Sc₂RhCu [No. 225] was studied in r²SCAN, where its shear elastic modulus equals 42.5 GPa, its E-modulus equals 114 GPa, its Poisson's ratio equals 0.34, its density equals 6.34 g/cm3, its B equals 121 GPa and its universal anisotropy index (5G_V/G_R + K_V/K_R − 6) equals 0.08.
Within r²SCAN, Ru₂Rh [No. 12] is found to have a ħω_p (intraband, unscreened) of 7.25 eV, a minimum principal-axis bare plasma energy ħω_p,min of 6.24 eV, a first (lowest) plasmon energy of 10.30 eV, a LSPR quality factor −ε′/ε″ (λ = 633 nm) of 0.13, a fraction of incident sunlight absorbed by an opaque specimen of 25 % and a visible transmittance T_vis at a film thickness of 10 nm of 6 %.